Computed values

AlVO₄ [P3₁21]
functional: r²SCAN+U
G: 17 GPa
Young's modulus E: 36 GPa

NaIrS₂ [P3̄m1]
functional: r²SCAN
G: 44 GPa
Young's modulus E: 113 GPa

Al₃₄(NH)₄(NH₂)N₃₁ [Cm]
functional: r²SCAN
G: 116 GPa
Young's modulus E: 288 GPa

HfGe₂ [P6₂22]
functional: r²SCAN+rVV10
G: 98 GPa
Young's modulus E: 234 GPa

NaAgSi2O3Se2 [P2]
functional: r²SCAN
G: 10 GPa
Young's modulus E: 26 GPa

CaMn₃O₄ [Pm3̄m]
functional: r²SCAN+U
G: 77 GPa
Young's modulus E: 197 GPa

SrY2Zr6N9 [R-3m]
functional: r²SCAN
G: 148 GPa
Young's modulus E: 360 GPa

CuNiO2 [C2/m]
functional: r²SCAN
G: 68 GPa
Young's modulus E: 181 GPa

Y₂O₂S [P6₃/mmc]
functional: r²SCAN
G: 68 GPa
Young's modulus E: 174 GPa

Th₂FeNiSb₂ [I4̄2d]
functional: r²SCAN+rVV10
G: 47 GPa
Young's modulus E: 124 GPa

β-Al2TiO5 [Cmcm]
functional: r²SCAN
G: 105 GPa
Young's modulus E: 268 GPa
observed: Young's modulus 13 GPa

NiBeZn [I4mm]
functional: r²SCAN
G: 69 GPa
Young's modulus E: 180 GPa

TiAl₄C₄ [P3̄m1]
functional: r²SCAN
G: 125 GPa
Young's modulus E: 306 GPa

La₄CuGaP₂F₂ [P6₃/mmc]
functional: r²SCAN
G: 34 GPa
Young's modulus E: 89 GPa

LiBC [Cmce]
functional: r²SCAN
G: 58 GPa
Young's modulus E: 151 GPa

NaGa₂Hf₂N₅ [P6₃mc]
functional: r²SCAN
G: 83 GPa
Young's modulus E: 211 GPa

CsSc₃Th₂Se₆ [R3̄m]
functional: r²SCAN
G: 37 GPa
Young's modulus E: 95 GPa

SrCa3Hf4O12 [R3c]
functional: r²SCAN
G: 88 GPa
Young's modulus E: 223 GPa

MgNiSb2O7 [P-1]
functional: r²SCAN+U
G: 84 GPa
Young's modulus E: 212 GPa

TiRu₃O₈ [Immm]
functional: r²SCAN
G: 102 GPa
Young's modulus E: 269 GPa

Pt6Cu2B [P-62m]
functional: r²SCAN
G: 45 GPa
Young's modulus E: 127 GPa

LiMgAl₃P₄ [Pmn2₁]
functional: r²SCAN
G: 40 GPa
Young's modulus E: 103 GPa

CsYSc3Ru3Sn [I-4m2]
functional: r²SCAN
G: 24 GPa
Young's modulus E: 61 GPa

GaAl₂N₃ [Cc]
functional: r²SCAN
G: 125 GPa
Young's modulus E: 312 GPa